[r²SCAN+rVV10] amorphous Nb2O5, reaction Nb-O + H2 → Nb-H + H-O of one molecule with one Nb-O bond, at one 2 Å bond picked as typical, with the attacked Nb bonded to 6 O, and the leaving O to 2 Nb at an angle of 163° to the bond (remark: barely checked against measurements; a learned potential made the glass; probably about 0.2 eV too low, to judge by coupled cluster on molecules; the search is unsure in glasses with a metal; reducing the cations instead may be far more favourable; the attacked bond doesn't fully break; a higher saddle may lie on the way): transition-state energy relative to the gas-phase molecule and pristine glass = 1.72 eV, ΔE‡ relative to the molecule's lowest minimum beside the bond = 1.29 eV
[r²SCAN+rVV10] hydroxylated m-HfO2(-111), OH_t = 2.3 nm⁻² and OH_br = 2.3 nm⁻² (t = terminal, br = bridging), reaction O-H* + Cu(hfac)(vtms) → O-Cu(vtms)* + Hhfac (first ligand exchange; vtms = vinyltrimethylsilane), 1.31 nm² cell (remark: this method missed its lab check on barriers; a higher saddle may lie on the way; a lower path may exist): ΔE‡ measured from the infinitely separated reactants = -0.17 eV, reverse barrier height with respect to the products in their adsorbed state = 0.01 eV
[r²SCAN+rVV10] Ge(100)-(2×1), with one I on each dimer atom, etch step (*Ge)2(*GeI)GeI + I(g) → (*Ge)2GeI2 + *GeI• (I• breaking the Ge-Ge dimer bond), 1.28 nm² cell (remark: this method missed its lab check on barriers; a barrierless path may exist; its electronic state is in doubt; semilocal DFT tends to lower or remove radicals' barriers; without the halogen atom's spin-orbit coupling): relative energy of the transition state, with the separated reactants as zero = 0.21 eV
[rev-vdW-DF2 on r²SCAN+rVV10 geometries] glassy GeSe, reaction Ge-Se + H2O → Ge-OH + H-Se of one molecule with one Ge-Se bond, at one 2.43 Å bond picked for a low transition state, with the attacked Ge bonded to 2 Se and 2 Ge, and the leaving Se to 2 Ge at an angle of 94° to the bond (remark: barely checked against measurements; a learned potential made the glass; probably about 0.2 eV too low, to judge by coupled cluster on molecules; the highest of 2 saddles): transition-state energy relative to the gas-phase molecule and pristine glass = 0.40 eV, ΔE‡ relative to the molecule's lowest minimum beside the bond = 0.53 eV
[r²SCAN on r²SCAN+rVV10 geometries] glassy As2Se3, reaction Se-Se + HF → Se-F + H-Se of one molecule with one Se-Se bond, at one 2.33 Å bond picked as typical, with the attacked Se bonded to 1 Se and 1 As, and the leaving Se to 1 Se and 1 As at an angle of 103° to the bond (remark: barely checked against measurements; a learned potential made the glass; probably about 0.2 eV too low, to judge by coupled cluster on molecules; the highest of 2 saddles): transition-state energy relative to the gas-phase molecule and pristine glass = 1.98 eV, ΔE‡ relative to the molecule's lowest minimum beside the bond = 2.35 eV
[rev-vdW-DF2 on r²SCAN+rVV10 geometries] amorphous Si2N2O, reaction Si-O + CH3OH → Si-OCH3 + H-O of one molecule with one Si-O bond, at one 1.63 Å bond picked for a low transition state, with the attacked Si bonded to 3 O and 1 N, and the leaving O to 2 Si at an angle of 122° to the bond (remark: barely checked against measurements; a learned potential made the glass; probably about 0.2 eV too low, to judge by coupled cluster on molecules; the attacked bond doesn't fully break): transition-state energy relative to the gas-phase molecule and pristine glass = 0.05 eV, ΔE‡ relative to the molecule's lowest minimum beside the bond = 0.56 eV
[r²SCAN+rVV10] carbon-doped oxide (SiCOH) with one CH3 for every three Si (amorphous Si30C10O55H30 model), reaction Si-O + H2S → Si-SH + H-O of one molecule with one Si-O bond, at one 1.63 Å bond picked for a low product, with the attacked Si bonded to 3 O and 1 C, and the leaving O to 2 Si at an angle of 151° to the bond (remark: barely checked against measurements; the glass is a bond-switching model; probably about 0.2 eV too low, to judge by coupled cluster on molecules): transition-state energy relative to the gas-phase molecule and pristine glass = 1.63 eV, ΔE‡ relative to the molecule's lowest minimum beside the bond = 1.60 eV
[rev-vdW-DF2 on r²SCAN+rVV10 geometries] glassy Hf2Si2O5N2, reaction Si-O + HCl → Si-Cl + H-O of one molecule with one Si-O bond, lowest found in a search over such bonds (remark: barely checked against measurements; a learned potential made the glass; probably about 0.2 eV too low, to judge by coupled cluster on molecules; the search is unsure in glasses with a metal; the molecule may have easier ways to react; the attacked bond doesn't fully break; a higher saddle may lie on the way): transition-state energy relative to the gas-phase molecule and pristine glass = 0.64 eV
[rev-vdW-DF2 on r²SCAN+rVV10 geometries] glassy TiSi2O6, reaction Si-O + NH3 → Si-NH2 + H-O of one molecule with one Si-O bond, at one 1.63 Å bond picked as typical, with the attacked Si bonded to 4 O, and the leaving O to 2 Si at an angle of 126° to the bond (remark: barely checked against measurements; a learned potential made the glass; other bonds change too; probably about 0.2 eV too low, to judge by coupled cluster on molecules; the search is unsure in glasses with a metal; counted from a lower form of the glass): transition-state energy relative to the gas-phase molecule and pristine glass = 1.68 eV
[rev-vdW-DF2 on r²SCAN+rVV10 geometries] amorphous SnO2, reaction Sn-O + NH3 → Sn-NH2 + H-O of one molecule with one Sn-O bond, lowest found in a search over such bonds (remark: barely checked against measurements; a learned potential made the glass; probably about 0.2 eV too low, to judge by coupled cluster on molecules; the search is unsure in glasses with a metal; the attacked bond doesn't fully break): transition-state energy relative to the gas-phase molecule and pristine glass = 0.61 eV
[PBE0-D3(BJ) on r²SCAN+rVV10 geometries] amorphous WO3, reaction W-O + H2 → W-H + H-O of one molecule with one W-O bond, mean over 3 typical bonds (remark: barely checked against measurements; a learned potential made the glass; its cells are open ones, with large voids; probably about 0.2 eV too low, to judge by coupled cluster on molecules; the search is unsure in glasses with a metal; reducing the cations instead may be far more favourable; at some sites the attacked bond doesn't fully break): transition-state energy relative to the gas-phase molecule and pristine glass = 1.74 eV
[r²SCAN+rVV10] glassy CaMgSi2O6, reaction Ca-O + HF → Ca-F + H-O of one molecule with one Ca-O bond, mean over 2 typical bonds (remark: barely checked against measurements; a learned potential made the glass; probably about 0.2 eV too low, to judge by coupled cluster on molecules; the search is unsure in glasses with a metal; many such bonds gave no path; the molecule may have easier ways to react; at some sites the attacked bond doesn't fully break): transition-state energy relative to the gas-phase molecule and pristine glass = 0.08 eV
[r²SCAN+rVV10] glassy LaAlO3, reaction Al-O + NH3 → Al-NH2 + H-O of one molecule with one Al-O bond, at one 1.79 Å bond picked as typical, with the attacked Al bonded to 4 O, and the leaving O to 2 Al and 1 La at angles of 93° and 126° to the bond (remark: barely checked against measurements; a learned potential made the glass; other bonds change too; probably about 0.2 eV too low, to judge by coupled cluster on molecules; the search is unsure in glasses with a metal; the attacked bond doesn't fully break; includes a lasting rearrangement of the glass): transition-state energy relative to the gas-phase molecule and pristine glass = 2.22 eV
[HSE06-D3(BJ)//r²SCAN+rVV10 with a ωB97M-V cluster correction] silicon (100) surface in the 2×1 reconstruction with one chlorine atom at each end of every dimer, etch step Cl(g) → Cl (on the site's own Si), with the surface's Ge-Si parted (the first reaction of Cl• near the Si-Si back bond of (*Ge)(*Si)SiCl2; once the site has reacted with 1 Cl2; Ge in place of one of the site's Si neighbours), 1.18 nm² cell (remark: r2SCAN+rVV10 missed its lab check on barriers; another bond may react more easily; includes the strain of a crowded layer; its electronic state is in doubt; semilocal DFT tends to lower or remove radicals' barriers; without the halogen atom's spin-orbit coupling): transition-state energy minus the sum of the isolated reactant energies = -0.12 eV
[RPBE//r²SCAN+rVV10] hydroxylated anatase TiO2(001), with 4.7 terminal OH per nm², reaction O-H* + TiBr4 → O-TiBr3* + HBr (first ligand exchange), 1.28 nm² cell (remark: r2SCAN+rVV10 missed its lab check on barriers; a lower path may exist): ΔE‡ measured from the infinitely separated reactants = 1.59 eV, E_rev‡, largest minimum-to-saddle rise = 0.46 eV
[PBE0-D3(BJ) on r²SCAN+rVV10 geometries] glassy La2Si2O7, reaction Si-O + H2S → Si-SH + H-O of one molecule with one Si-O bond, at one typical bond (remark: barely checked against measurements; a learned potential made the glass; probably about 0.2 eV too low, to judge by coupled cluster on molecules; the search is unsure in glasses with a metal; many such bonds gave no path; a higher saddle may lie on the way): transition-state energy relative to the gas-phase molecule and pristine glass = 2.20 eV